NiIn4 (space group Im-3m) by HSEsol → bulk modulus B 72 GPa